Simulation summary

* diamond cubic Si (Fd-3m), Ge on Si's site next to a vacancy of Si, charge +1, spin 1/2, about Cs symmetry, nucleus: Si with 3 Si at 2.34 to 2.37 Å, 3.86 Å from the atom with the most spin, mean of 2 alike: PBEsol on HSE06 geometries (remark: sensitive to the k-mesh; rough, as it's sensitive to the k-mesh; the isotropic part lacks core polarization) ²⁹Si a_iso -15.5 MHz, ²⁹Si dipolar hyperfine coupling T (A∥ = a_iso + 2T) -1.29 MHz